- Mg₄SiGe₃N₈ in P1: SevenNet-l3i5+D3(BJ) (machine-learned potential) VRH shear modulus G 85.88 GPa, VRH Young's modulus 218.4 GPa, maximum phonon frequency at Γ (simulation cell) 829.9 cm^-1, energy of mixing ΔE_mix (reference states: MgGeN₂ and MgSiN₂, both in space group Pna21) 6.381 meV/atom, Poisson's ratio (Voigt–Reuss–Hill average) 0.271, longitudinal sound speed in the polycrystalline material 8.164 km/s
- TlBiTe2 in R-3m, (11-20) surface, 4.5 Å film: PBEsol electron affinity 3.8 eV
- rhombohedral Al4C3 in R-3m, (10-11) surface, 5.8 Å film: PBE ionization potential 4.3 eV
- intermetallic Fe₄Co in I4/m, (110) surface plane, 13.3 Å thick layer: PBEsol E_vac − EF 4.2 eV
- GaAl₅N₃As₃ in P3m1, Te substitutional on As (Te_As) (next to 4 Al), 1 out of 12: PBEsol average DOS within approximately ±0.4 eV of the Fermi level 0.116 states/eV per atom
- intermetallic RuCuAl₄ in P2₁/m: PBE average DOS within approximately ±0.4 eV of the Fermi level 0.409 states/eV per atom
- SrMgHfTiO₆ in Pmmm: PBEsol ρ 5.803 g/cm3, nearest-neighbor distance averaged over all atoms 2.116 angstrom, lattice parameter a 3.981 angstrom, cell length b 5.579 angstrom, lattice constant c 5.596 angstrom, average distance d_avg from Sr to the 12 nearest atoms 2.810 angstrom
- RbC8 in P6/mmm, (10-10) surface, 4.3 Å film: PBE nearest-neighbor distance averaged over all atoms 1.485 angstrom, slab thickness between the outermost nuclei 3.529 angstrom, minimum nearest-neighbour distance 1.243 angstrom
- ordered Sn₀.₅Ge₀.₅S in Pmc2₁, nanosheet, layer count 1: r²SCAN+rVV10 (remark: doubtful: it includes the strain energy of another functional's geometry) formation energy from the elements -0.3 eV atom⁻¹
- intermetallic Co₃Pd in Pmm2: SevenNet-0 (machine-learned potential) K0 157 GPa
- α-GeSe in Pnma, nanosheet, 3-layer-thick film: rev-vdW-DF2 nearest-neighbor distance averaged over all atoms 2.565 angstrom, thickness excluding van der Waals radii 13.69 angstrom, average spacing between adjacent layers 5.547 angstrom
- lutetium ruthenium boride LuRuB₄ in Pbam, (010) surface plane, 5.7 Å thick layer: r2SCAN average DOS within approximately ±0.2 eV of the Fermi level 0.330 states/eV per atom
- strontium silver nickel arsenide SrAgNiAs₂ in I4̄m2, (100) surface plane, 6.4 Å thick layer: PBEsol average DOS within approximately ±0.2 eV of the Fermi level 0.496 states/eV per atom
- CoMoS2Se2 in Cm, sheet, 2 layers: rev-vdW-DF2 E_vac − EF 5.1 eV
- K, (111) surface slab, around 12 Å in thickness: LDA (remark: doubtful) average DOS within approximately ±0.2 eV of the Fermi level 0.870 states/eV per atom
- tin fluoride SnF₄ in I4/mmm, O substitutional on F (O_F) (1-fold site), 5% O doping, +0.8% biaxial strain in the (001) plane: HSE06+D3(BJ) calculated ε(lowest unoccupied) − ε(highest occupied) 3.188 eV, total spin magnetic moment of the cell 1 μB
- NiAs-type NiBi in P63/mmc, (10-10) surface, 10.9 Å film: PBE calculated band gap 0.0 eV [experiment: bulk NiBi (B8_1, P63/mmc): band gap = 0 eV (a metal, no gap)]
- In₆P₄SbAs in Cm: r2SCAN ρ 5.061 g/cm3, nearest-neighbor distance averaged over all atoms 2.585 angstrom, lattice parameter a 7.402 angstrom, cell length b 12.83 angstrom, lattice constant c 7.401 angstrom, cell angle beta (conventional cell) 109.5 deg
- SnSi3 in P1, Al substituting for Si (site 9 of 9), 1 in 18: PBEsol lattice parameter a 3.936 angstrom, cell length b 7.112 angstrom, lattice constant c 10.80 angstrom, doped-site bond distance d_avg, averaged over the 4 nearest neighbours 2.510 angstrom, relative change in volume per atom 0.497 %
- hafnium tantalum tungsten carbide HfTa₂W₃C₆ in Pm: SCAN average DOS within approximately ±0.4 eV of the Fermi level 0.342 states/eV per atom
- omega-phase Ti, substitutional Ta (Ta_Ti) (11-fold site), 1 out of 36: r2SCAN average DOS within approximately ±0.4 eV of the Fermi level 1.007 states/eV per atom
- yttrium aluminum nitride YAl₃N₄ in Cmmm: LDA (remark: doubtful: it includes the strain energy of another functional's geometry) formation energy from the elements -1.5 eV atom⁻¹
- chromium silicide CrSi in P6₃/mmc: PBE formation energy from the elements 0.5 eV atom⁻¹ [experiment: CrSi (P213): formation enthalpy = -15 kcal/mol (298 K)]
- B1 InN, (001) surface plane, 11.8 Å thick layer: RPBE (remark: doubtful) average DOS within approximately ±0.2 eV of the Fermi level 0.112 states/eV per atom